[r²SCAN+rVV10] NbSn2Bi in Pbcm, No. 57: total magnetic moment per atom = 0.00 μB per atom
[r²SCAN+rVV10] ZnSnS in I41md, No. 109: calculated density = 4.76 g/cm³, decomposition energy (negative if stable) = 481 meV atom⁻¹, cohesive energy = 2.91 eV atom⁻¹, Fermi-level density of states = 0.32 per eV per atom